Computed values

Within DD-r2SCANH with spin-orbit coupling, SrZnOS (space group P63mc, #186) is found to have a DD-r²SCANH E_g(min. direct) − E_g(fundamental) of 0.00 eV.
lithium strontium arsenide (LiSrAs) (space group P63/mmc, #194) was studied in r2SCAN+rVV10, where its theoretical density equals 4.00 g/cm³, its energy relative to the most stable decomposition products equals -74 meV/atom and its E_coh equals 3.42 eV/atom.